Calculated properties

Cd$_2$AlPN$_4$ (Pmn2$_1$, #31) | PBEsol | computed energy gap: 1.14 eV
RbCrS2 (R3m), +2% biaxial strain in the (10-10) plane, other dimensions held | SevenNet-l3i5 (machine-learned potential) | E(ε) − E(0): 6.644 meV atom⁻¹ | mean in-plane stress (negative in compression): 2.336 GPa